Computed values

DFT-PBEsol gives LaAuO (space group P4/nmm) an incompressibility of 84 GPa. DFT-PBEsol gives Ag4 Hf3 Sc1 (space group I4mm, tetragonal) an incompressibility of 119 GPa. DFT-HSE06 predicts that Au1 Ba1 (space group P63/mmc, hexagonal) has an incompressibility of 33 GPa. DFT-HSE06 gives Ca2PdCu (space group Fm-3m) an incompressibility of 44 GPa. DFT-HSE06 predicts that Be3 Cd2 S4 Se2 Zn1 (space group P1, triclinic) has an incompressibility of 75 GPa. PET-OMat-S (machine-learned potential) predicts that Cd7 S4 Te3 (space group R3m, rhombohedral) has an incompressibility of 42 GPa. DFT-PBEsol predicts that Cu2 Ni1 Sr1 (space group R3m, rhombohedral) has an incompressibility of 69 GPa. DFT (LDA) gives PtIrSi (space group F-43m) an incompressibility of 270 GPa. PET-MAD-S 1.6 (machine-learned potential) gives ordered Sn0.5Ge0.25Si0.25O2 (space group Imm2, orthorhombic) an incompressibility of 220 GPa. rVV10 predicts that As1 Co2 O8 P1 (space group P-1, triclinic) has an incompressibility of 84 GPa. PET-MAD-S 1.6 (machine-learned potential) predicts that ordered HgS0.75Te0.25 (space group Amm2, orthorhombic) has an incompressibility of 49 GPa. DFT-r2SCAN predicts that Al4 Cr5 Si1 (space group P4/mmm, tetragonal) has an incompressibility of 140 GPa. DFT-PBEsol gives ScAuZnIn (space group F-43m) an incompressibility of 102 GPa. DFT-PBEsol predicts that Au1 Ca3 Ir2 (space group P4/mmm, tetragonal) has an incompressibility of 80 GPa. DFT-PBEsol gives ordered Ba0.5Ca0.5AgP (space group P-3m1, trigonal) an incompressibility of 65 GPa. DFT-PBEsol predicts that Al3 Cu1 Y2 (space group Cm, monoclinic) has an incompressibility of 83 GPa. PET-OMAD-S (machine-learned potential) gives ordered In0.6Al0.4As (space group I-4m2, tetragonal) an incompressibility of 58 GPa. DFT-PBEsol gives ordered GaP0.6As0.4 (space group I-4m2, tetragonal) an incompressibility of 79 GPa. DFT-PBEsol gives ordered Hf0.25Zr0.25Ti0.5N (space group Pmm2, orthorhombic) an incompressibility of 276 GPa. DFT (LDA) gives Al4 Cu2 Rh1 (space group Cmmm, orthorhombic) an incompressibility of 147 GPa. rev-vdW-DF2 predicts that Ge2SnTe2S2 (space group Cm) has an incompressibility of 33 GPa. DFT-PBEsol gives Ag1 Nb2 Ta1 W4 (space group C2/m, monoclinic) an incompressibility of 246 GPa. DFT-HSE06 predicts that ordered Mg0.5Zn0.5Zr (space group P4/mmm, tetragonal) has an incompressibility of 85 GPa. DFT-HSE06 gives ScInTeS5 (space group P1) an incompressibility of 17 GPa.